Simulation summary

* La2NiGe2 (lanthanum nickel germanide) [C2/m]: r²SCAN optical absorption per unit volume of a small spherical particle in water between 400 and 700 nm 14 μm²/μm³, optical absorption per unit volume of a small spherical particle in water between 700 and 1350 nm 5.6 μm²/μm³
* Ba8P4OF2 [I4/mmm]: r2SCAN+rVV10 energy spacing of the two uppermost valence bands 0.00 eV
* intermetallic Pd6AlBi [P4/mmm]: r²SCAN Fermi-level DOS projected onto Pd 4d orbitals (per eV per Pd atom) 0.23, Fermi-level DOS projected onto Al 3p orbitals (per eV per Al atom) 0.045, Fermi-level DOS projected onto Bi 6s orbitals (per eV per Bi atom) 0.005, Fermi-level DOS projected onto Bi 6p orbitals (per eV per Bi atom) 0.15
* La4InSnN (lanthanum indium tin nitride) [Cmcm]: r²SCAN average Bader volume of La 25.8 Å3, average Bader volume of In 47.3 Å3, average Bader volume of Sn 48.0 Å3, average Bader volume of N 15.9 Å3